| Crystal | Symmetry | Theory | Remark | Net magnetic moment [μB per atom] |
|---|---|---|---|---|
| monoclinic Ga5C | No. 12 | r2SCAN meta-GGA | - | 0.00 |
| half-Heusler LiMgBi | - | r2SCAN+rVV10 | - | 0.00 |
| rhombohedral Na4SrLa3Ta2V6O24 | No. 155 | r2SCAN meta-GGA | the magnetic order is undecided | 0.17 |
| tetragonal La2GeS | No. 123 | r2SCAN+rVV10 | - | 0.00 |
| tetragonal WFe3Co8Ga4 | No. 123 | r2SCAN meta-GGA | the magnetic order is undecided | 1.17 |
| Ba2Ru2ZnSb4 | I4mm | r2SCAN meta-GGA | - | 0.00 |
| tetragonal Sr2MgMn2As2O2 | No. 139 | r2SCAN meta-GGA | - | 0.00 |
| Li2Zn3P2H2 | P1 | r2SCAN meta-GGA | - | 0.00 |
| monoclinic Ca2GaSnN3 | No. 11 | HSE06 hybrid DFT | - | 0.00 |
| triclinic InVO3 | No. 2 | r2SCAN+U | - | 0.00 |
| monoclinic Ge2WO5 | No. 9 | r2SCAN meta-GGA | - | 0.00 |
| tetragonal LaFe2Ge2 | No. 139 | r2SCAN meta-GGA | - | 1.09 |
| trigonal Mg3Co2Ru | No. 164 | r2SCAN meta-GGA | - | 0.00 |
| triclinic Mg7Zn2Fe21O39N | No. 1 | r2SCAN meta-GGA | - | 0.93 |
| La2MnAlSi2 | P-3m1 | r2SCAN meta-GGA | - | 0.00 |
| orthorhombic Ni5PdO8 | No. 47 | r2SCAN meta-GGA | - | 0.00 |
| Hf5Nb3 | Im-3m | r2SCAN meta-GGA | - | 0.00 |
| Ta2SbO7 | Pna21 | r2SCAN+rVV10 | - | 0.00 |
| hexagonal Mn2Rh2S5 | No. 194 | r2SCAN+rVV10 | - | 0.00 |
| tetragonal MnFeSe2I | No. 141 | r2SCAN+rVV10 | - | 0.95 |
| Fe2CuGe | P63/mcm | r2SCAN meta-GGA | - | 1.30 |
| ScSbF6 | R-3 | r2SCAN+rVV10 | - | 0.00 |
| trigonal YInHfTe5 | No. 143 | r2SCAN+rVV10 | - | 0.00 |
| orthorhombic Ge2TeS6 | No. 65 | r2SCAN+rVV10 | - | 0.00 |
| tetragonal BiIr2O7 | No. 91 | r2SCAN+rVV10 | the magnetic order is undecided | 0.05 |
| trigonal Y2GaP3 | No. 156 | r2SCAN+rVV10 | - | 0.00 |
| monoclinic Ba2NiRuTe6 | No. 10 | r2SCAN meta-GGA | - | 0.00 |
| tetragonal Cu2RuWO6 | No. 139 | r2SCAN meta-GGA | the magnetic order is undecided | 0.13 |
| monoclinic Hf2ON2 | No. 15 | HSE06 hybrid DFT | - | 0.00 |
| triclinic Tl2W2O7 | No. 2 | r2SCAN meta-GGA | - | 0.00 |
| monoclinic SrLa2Re4O12 | No. 6 | HSE06 hybrid DFT | - | 0.00 |
| LiY | P63/mmc | r2SCAN meta-GGA | - | 0.00 |